Calculated properties

crystal	system	method	remark	result
a-SiO2 with a surface OH coverage of 4.1 per nm²	reaction O-H* + MoO2Cl2 → O-MoO2Cl* + HCl at a full inhibitor layer of (dimethylamino)dimethyl(3,3,3-trifluoropropyl)silane (bound by SiMe2(C2H4CF3)(NMe2) + H* → SiC5H10F3* + C2H7N; 2.1 per nm²), 1.45 nm² cell, gas at 10 Pa	transition-state theory on ωB97M-V//r²SCAN+rVV10	not checked against measurements; an unconfirmed saddle; one patch of a glass that a learned potential made; the slab has a lower form; with estimated vibrations	Arrhenius activation energy for reaction from the adsorbed state (400 °C) 0.75 eV; log k (base 10, k in s⁻¹) for the surface reaction from the adsorbed state at 400 °C 6.0; log10 kr (reverse reaction, kr in s⁻¹) at 400 °C 11.3; log10 of the reaction probability per surface collision at 400 °C -7.5
Ru(0001) with a (2×2) overlayer of 0.25 ML O in hcp hollow sites	reaction Hf(NMe2)4 → C8H23HfN4* + H* (by C-H scission, on the surface's metal atoms; Hf(NMe2)4 = tetrakis(dimethylamido)hafnium) at a full inhibitor layer of (dimethylamino)trimethylsilane (bound by SiMe3(NMe2) → SiC3H9* + C2H6N*; 1.1 per nm²), less one molecule per cell,, 1.76 nm² cell, gas at 10 Pa	transition-state theory on rev-vdW-DF2//r²SCAN+rVV10	not checked against measurements; with estimated vibrations	Arrhenius activation energy for reaction from the adsorbed state (250 °C) 0.71 eV; log k (base 10, k in s⁻¹) for the surface reaction from the adsorbed state at 250 °C 6.3; log10 kr (reverse reaction, kr in s⁻¹) at 250 °C 6.1; log10 of the reaction probability per surface collision at 250 °C 0.0
bare TiN(100)	reaction ZrCp(NMe2)3 → Zr(C5H5)(NMe2)2* + NMe2* (ZrCp(NMe2)3 = (cyclopentadienyl)tris(dimethylamido)zirconium), 1.16 nm² cell, gas at 10 Pa	transition-state theory on r²SCAN+rVV10	this method missed its lab check on sticking probabilities; a higher saddle may lie on the way; a structure isn't fully relaxed; crowded by its periodic images	Arrhenius activation energy for reaction from the adsorbed state (250 °C) 0.79 eV; lg(A/s⁻¹) for the forward reaction of the adsorbed reactant, T = 250 °C 12.4; log k (base 10, k in s⁻¹) for the surface reaction from the adsorbed state at 250 °C 4.8; log10 kr (reverse reaction, kr in s⁻¹) at 250 °C -0.7; log10 of the forward rate per site in s⁻¹ at 250 °C, ignoring the reverse reaction 4.0
bare Cu(111)	reaction HfCp(NMe2)3 → Hf(C5H5)(NMe2)2* + NMe2* (HfCp(NMe2)3 = (cyclopentadienyl)tris(dimethylamido)hafnium) at a full inhibitor layer of butyltrihydroxysilane (bound by Si(nBu)(OH)3 → SiC4H11O3* + ½ H2; 5.4 per nm²), 1.48 nm² cell, gas at 10 Pa	transition-state theory on rev-vdW-DF2//r²SCAN+rVV10	not checked against measurements; a surface atom is drawn up, over an unknown barrier; from a constrained structure, not a true saddle; its electronic state is in doubt; the reference layer relaxed to a lower form; with estimated vibrations	Arrhenius activation energy for reaction from the adsorbed state (250 °C) 3.40 eV; log k (base 10, k in s⁻¹) for the surface reaction from the adsorbed state at 250 °C -23.0; log10 of the reaction probability per surface collision at 250 °C -38.6
AlN(0001), with NH2 on three in four of the top Al atoms and NH3 on the rest, carrying the product of N-H* + Ru(EtCp)(dmpd) → N-Ru(EtCp)* + Hdmpd	reaction Ru(EtCp)* + H2 → RuH* + EtCpH, 1.00 nm² cell, gas at 10 Pa	transition-state theory on optB88-vdW//r²SCAN+rVV10	not checked against measurements; a lower path may exist; a structure isn't fully relaxed; the polar slab has an unscreened field; the precursor's own reaction is doubtful; the saddle covers only part of the step; the saddle may be that of another motion	Arrhenius activation energy for reaction from the adsorbed state (250 °C) 1.97 eV; log k (base 10, k in s⁻¹) for the surface reaction from the adsorbed state at 250 °C -7.1; log10 kr (reverse reaction, kr in s⁻¹) at 250 °C 7.1; log10 of the forward rate per site in s⁻¹ at 250 °C, ignoring the reverse reaction -13.1
clean CoSi2(111) terminated by a Si-Co-Si trilayer	reaction Hf(NMe2)4 → Hf(NMe2)3* + NMe2* (Hf(NMe2)4 = tetrakis(dimethylamido)hafnium) at a full inhibitor layer of (dimethylamino)trimethylsilane (bound by SiMe3(NMe2) → SiC5H14N* + H*; 2.7 per nm²), 1.10 nm² cell, gas at 10 Pa	transition-state theory on rev-vdW-DF2//r²SCAN+rVV10	not checked against measurements; a surface atom is drawn up, over an unknown barrier; from a constrained structure, not a true saddle; with estimated vibrations	Arrhenius activation energy for reaction from the adsorbed state (250 °C) 4.42 eV; log k (base 10, k in s⁻¹) for the surface reaction from the adsorbed state at 250 °C -35.2; log10 of the reaction probability per surface collision at 250 °C -49.2
(0001) facet of hexagonal La2O3 bearing 10.0 hydroxyl (OH) groups per square nanometer	reaction O-H* + HfCp(NMe2)3 → O-Hf(C5H5)(NMe2)2* + HNMe2 (HfCp(NMe2)3 = (cyclopentadienyl)tris(dimethylamido)hafnium), 1.20 nm² cell, gas at 10 Pa	transition-state theory on HSE06-D3(BJ)//r²SCAN+rVV10	r2SCAN+rVV10 missed its lab check on sticking probabilities; includes a rearrangement of the surface; the slab has a lower form; the surface has many forms, and lower ones may exist	Arrhenius activation energy for reaction from the adsorbed state (250 °C) 0.24 eV; log k (base 10, k in s⁻¹) for the surface reaction from the adsorbed state at 250 °C 11.2
bare W(110)	reaction CHO2* + H2O → HCOOH + OH* at a full inhibitor layer of HCOOH (bound by HCOOH → CHO2* + ½ H2; 7.4 per nm²), 1.48 nm² cell, gas at 10 Pa	transition-state theory on rev-vdW-DF2//r²SCAN+rVV10	r2SCAN+rVV10 missed its lab check on layers' densities and losses	Arrhenius activation energy for reaction from the adsorbed state (250 °C) 0.67 eV; log k (base 10, k in s⁻¹) for the surface reaction from the adsorbed state at 250 °C 5.9; log10 kr (reverse reaction, kr in s⁻¹) at 250 °C 11.7; Arrhenius activation energy for desorption of the gaseous product at 250 °C 1.05 eV; base-10 logarithm of the product desorption rate constant in s⁻¹ at 250 °C 8.0; log10 of the reaction probability per surface collision at 250 °C -9.3
amorphous MoO3 with 4.1 OH/nm² (model of the native oxide on Mo)	reaction C4H10O3P* + H2 → BuPO3H2 + H* at a full inhibitor layer of butylphosphonic acid (bound by BuPO3H2 + OH* → PC4H10O3* + H2O; 3.4 per nm²), 1.46 nm² cell, gas at 10 Pa	transition-state theory on optB88-vdW//r²SCAN+rVV10	r2SCAN+rVV10 missed its lab check on layers' densities and losses; an upper limit; from a constrained structure, not a true saddle; one patch of a glass that a learned potential made; the reference surface relaxed to a lower form; with estimated vibrations	Arrhenius activation energy for reaction from the adsorbed state (250 °C) 1.50 eV; log k (base 10, k in s⁻¹) for the surface reaction from the adsorbed state at 250 °C -2.8; log10 of the reaction probability per surface collision at 250 °C -16.5
0.50 ML O/Mo(110) in the (2×1) phase (3-fold hollow sites)	reaction Ru(tmm)(CO)3 → Ru(CO)3* + tmm* (Ru(tmm)(CO)3 = tricarbonyl(trimethylenemethane)ruthenium), 1.12 nm² cell, gas at 10 Pa	transition-state theory on r²SCAN+rVV10	this method missed its lab check on sticking probabilities; a lower, reacted state exists; crowded by its periodic images; with estimated vibrations	Arrhenius activation energy for reaction from the adsorbed state (250 °C) 0.49 eV; lg(A/s⁻¹) for the forward reaction of the adsorbed reactant, T = 250 °C 13.8; log k (base 10, k in s⁻¹) for the surface reaction from the adsorbed state at 250 °C 9.1; log10 kr (reverse reaction, kr in s⁻¹) at 250 °C 7.3; log10 of the forward rate per site in s⁻¹ at 250 °C, ignoring the reverse reaction 3.5
bare Pt(111)	reaction C2H3O2* + H2O → AcOH + OH* at a full inhibitor layer of acetic acid (bound by AcOH → C2H3O2* + ½ H2; 7.2 per nm²), 1.67 nm² cell, gas at 10 Pa	transition-state theory on r²SCAN+rVV10	this method missed its lab check on layers' densities and losses; a higher saddle may lie on the way; includes a rearrangement of the surface	Arrhenius activation energy for reaction from the adsorbed state (250 °C) 0.76 eV; lg(A/s⁻¹) for the forward reaction of the adsorbed reactant, T = 250 °C 12.1; log k (base 10, k in s⁻¹) for the surface reaction from the adsorbed state at 250 °C 4.8
pristine amorphous HfO2	reaction Ru(dmbd)(CO)3 → Ru(dmbd)(CO)2* + CO (Ru(dmbd)(CO)3 = tricarbonyl(2,3-dimethylbutadiene)ruthenium), 1.19 nm² cell, gas at 10 Pa	transition-state theory on HSE06-D3(BJ)//r²SCAN+rVV10	r2SCAN+rVV10 missed its lab check on sticking probabilities; a lower path may exist; one patch of a glass that a learned potential made	Arrhenius activation energy for reaction from the adsorbed state (250 °C) 1.38 eV; log k (base 10, k in s⁻¹) for the surface reaction from the adsorbed state at 250 °C -1.2; log10 kr (reverse reaction, kr in s⁻¹) at 250 °C 8.5; log10 of the reaction probability per surface collision at 250 °C -7.9